Simulation summary

| crystal | case | method | remark | net atomic charge of that O from Bader analysis [e] |
|---|---|---|---|---|
| interstitial O in amorphous InGaZnO4 of low density (4.75 g/cm³) | charge -1, with O bonded to In at 2.13 Å, In at 2.14 Å, In at 2.25 Å | r2SCAN | a learned potential made the glass | -1.03 |
| amorphous indium gallium oxide (In:Ga = 1:1 in atomic ratio) with interstitial oxygen | charge -1, with O bonded to Ga at 1.91 Å, Ga at 1.93 Å, In at 2.27 Å | r2SCAN | a learned potential made the glass; a lower form of another sort isn't counted | -1.06 |
| amorphous gallium zinc oxide (Ga:Zn = 1:5 in atomic ratio) with interstitial oxygen | charge -1, with O bonded to Zn at 1.96 Å, Zn at 2.00 Å, Zn at 2.02 Å | r2SCAN | a learned potential made the glass; a lower form of another sort isn't counted | -0.84 |
| interstitial O in amorphous In-Ga-Zn oxide (In:Ga:Zn = 2:1:2) | charge -1, with O bonded to Zn at 1.90 Å, Ga at 1.98 Å, In at 2.20 Å | r2SCAN | a learned potential made the glass | -1.14 |